Simulation summary

ordered Hg0.5Zn0.5S in P3m1 by GGA-PBE => m_h* (harmonic average over directions) 0.205 mₑ
W3Ge2Si4 in C2/m, substitutional aluminum impurity at the silicon site (next to 2 Ge, 3 Si and 5 W), 1 in 12 by LDA => DOS within ~0.4 eV of E_F 0.211 states/eV per atom
Al, (110) facet, 8.5 Å film by GGA-PBEsol => computed band gap 0.00 eV [lab value: bulk Al (Fm-3m): band gap 0 eV (a metal, no gap)]
ZrPtS2Se2, substitutional chlorine impurity at the selenium site (next to 1 Pt and 2 Zr) in a sheet, 25% Cl by WC (remark: doubtful) => work function φ 5.82 eV
ordered Mg0.5Cd0.25Hg0.25Te in Pm, neutral magnesium vacancy (site 1 of 2), 32-atom cell, from the pure elements by LDA (remark: doubtful: it includes the strain energy of another functional's geometry) => formation energy 4.17 eV
Cd2AsCl in R3m, (11-20) surface, 8.8 Å film by PBE+D3(BJ) (remark: doubtful: it includes the strain energy of another functional's geometry) => surface energy σ 0.28 J/m2
rock-salt LaSb in Fm-3m, (001) surface, 12.9 Å film by GGA-PBE => DOS within ~0.2 eV of E_F 0.120 states/eV per atom
ordered Sc0.5In0.5N in R-3m, neutral nitrogen vacancy, 28-atom cell by GGA-PBEsol (remark: doubtful) => total magnetic moment per cell 0.243 Bohr magnetons, max. atomic spin moment m_s 0.010 Bohr magnetons
ordered Ga0.5Al0.5N in P4/mmm, (110) facet, 18.6 Å film by GGA-PBEsol => nearest-neighbor distance averaged over all atoms 2.058 angstrom, film thickness measured between the outermost atomic centers 16.73 angstrom, min. internuclear distance 1.991 angstrom
MnP-type NiSi, (001) facet, 5.6 Å film by GGA-PBE => work function φ 4.31 eV [lab value: NiSi (Pnma): work function 4.82 eV]
In2S3 in Imm2 by GGA-PBE => computed band gap 0.76 eV [lab value: In2S3 (β, I41/amd): band gap 2.0 eV (direct)]
PtPdGe2 in Pmc2_1 by GGA-PBEsol => DOS within ~0.2 eV of E_F 0.279 states/eV per atom
Mg2SSe in R-3m, (11-20) surface, 5.6 Å film by GGA-PBE => ionization potential (IP) 4.61 eV
ZrAs2 in Pnma, (001) surface, 18.2 Å film by LDA => work function φ 4.54 eV
LuInScAlO6 in R3 by GGA-PBEsol => G_Hill 75.86 GPa, E_Hill 199.0 GPa, elastic tensor component C11 316.6 GPa, elastic tensor component C12 163.3 GPa, elastic tensor component C13 111.3 GPa, elastic tensor component C33 222.4 GPa
HfSiC2 in R3m, (11-20) facet, 8.3 Å film by HSE06@PBE => computed band gap 1.42 eV
Ti4Si3Ge in Fmmm, As substituting for Si (next to 2 Ge, 2 Si and 8 Ti), 16.7% As by AM05 => DOS within ~0.4 eV of E_F 0.647 states/eV per atom
In2GaSb3 in Imm2 by PET-OMAD-S (machine-learned potential) => ΔH_f -0.08 eV atom⁻¹
ordered Ge1.5Si1.5N4 in Cc, substitutional vanadium impurity at the germanium site (site 2 of 3), 1 in 6 by MACE-MPA-0+D3(BJ) (machine-learned potential) => ΔE_sub -0.21 eV
hexagonal La2O3, (0001) facet, 6.2 Å film by GGA-PBE => EA 1.79 eV [lab value: La2O3 (P-3m1): electron affinity 1.9 eV]
GeSi3C3Sn in P3m1, substitutional gallium impurity at the germanium site, 1 in 4 by GGA-PBEsol => DOS within ~0.4 eV of E_F 0.152 states/eV per atom
Li2BaMgAsPO8 in P3 by PBEsol+D3 => electron effective mass m* 0.63 mₑ
ScIn3O6 in R3 by GGA-PBEsol => G_Hill 66.53 GPa, E_Hill 176.7 GPa, elastic tensor component C11 288.0 GPa, elastic tensor component C12 152.4 GPa, elastic tensor component C13 116.8 GPa, elastic tensor component C33 220.5 GPa
rock salt YN, (001) facet, 12.1 Å film by RPBE => ionization potential (IP) 3.00 eV
AgPS3 in C2/m, neutral P interstitial, 30-atom cell, from the pure elements by GGA-PBEsol => formation energy 1.45 eV
ordered InP0.2As0.8 in Cm, substitutional gallium impurity at the indium site (site 2 of 5), 1 in 15 by GGA-PBEsol => lattice constant a 7.372 angstrom, unit-cell parameter b 4.258 angstrom, lattice constant c 17.57 angstrom, mean dopant-site bond length (CN = 4) 2.481 angstrom, relative variation of the volume per atom -1.401 %
ordered Ge0.5Sn0.5Si2N4 in P1, substitutional boron impurity at the silicon site (site 4 of 4), 1 in 8 by GGA-PBEsol => computed largest spacing between adjacent energy levels near the Fermi level 2.650 eV, computed energy gap between occupied and unoccupied states 0.000 eV
GeSi4C in P3m1, (11-20) surface, 7.3 Å film by GGA-PBE => DOS within ~0.2 eV of E_F 0.206 states/eV per atom
Al6C3SeS2, (10-10) film, about 10 Å thick ({11-20} on the underlying hexagonal axes), with Ga for the outermost Al by GGA-PBEsol => EA 3.59 eV
CdPbSSe in I-4m2 by r²SCAN => cell volume per atom 25.1 A^3/atom
Hg, slab cut parallel to the (101) plane, about 12 Å thick by GGA-PBEsol => DOS within ~0.2 eV of E_F 0.235 states/eV per atom
ordered Ba0.5Ca0.5H2GeO4 in I-4 by LAK => electron effective mass m* 0.41 mₑ